At the WC level, an Al_Ge center in monoclinic CdGePAs (space group C2) (1 in 10) (remark: doubtful: it includes the strain energy of another functional's geometry) shows an energy of substitution of -0.5 eV. At the vdW-DF-C09 level, a Zr_La center in rhombohedral CaLa₂CoO₆ (space group R-3) (1 in 8) (remark: doubtful: it includes the strain energy of another functional's geometry) shows an energy of substitution of 0.0 eV. According to r²SCAN+D3(BJ)-ATM, a C_Se center in β-GaSe (space group P6₃/mmc) (1 in 16) has an energy of substitution of 4.3 eV. According to SevenNet-0 (machine-learned potential), a Mo_W center in rhombohedral Cr₂Hf₂WC₅ (space group R-3m) (1 in 4) has an energy of substitution of 0.1 eV. At the vdW-DF2 level, Zr substituting for Sc (next to 2 As and 3 S) in Sc8As4S3 (space group C2/m) (1 in 16) (remark: doubtful: it includes the strain energy of another functional's geometry) shows an energy of substitution of 0.9 eV. At the DFT (PBEsol) level, a Cl_N center in anti-ReO3 Cu₃N (1 in 8) (remark: doubtful: two programs disagree under PBEsol) shows an energy of substitution of 0.3 eV. At the DFT (r2SCAN) level, a Pt_Ir center in orthorhombic IrCo₅Al₂ (space group Amm2) (1 in 4) shows an energy of substitution of -0.4 eV. At the r²SCAN+rVV10 level, a Fe_Ru center in rhombohedral PdRuF₆ (space group R-3) (1 in 4) (remark: doubtful: the run may have ended in a false, metastable or unconverged electronic or spin state) shows an energy of substitution of -2.5 eV.